Simulation summary

| Formula | System | Functional | Remark | Lowest harmonic frequency in the band [1/cm] | Harmonic frequency ω of the band's highest-frequency mode [1/cm] |
|---|---|---|---|---|---|
| β-Si3N4(0001) with 6.0 NH2 and 6.0 NH per nm² | band of the bend of NH bonded to two Si (the lower in wavenumber of 2 such; 2 modes per cell) at the reacting site before the step N-H* + MoF6 → N-MoF5* + HF, 1.5 nm² cell | r2SCAN+rVV10 | such values missed their lab check in r2SCAN+rVV10 | 774 | 780 |
| α-cristobalite SiO2(101) with 4.9 single silanols per nm² | band of the Si-O stretch of OH bonded to Si (mixed with the bend of OH bonded to Si; motion of the slab's own bonds; 4 modes per cell) at the reacting site before the step O-H* + SiH2I2 → O-SiH2I* + HI, 1.6 nm² cell | r2SCAN+rVV10 | such values missed their lab check in r2SCAN+rVV10 | 891 | 952 |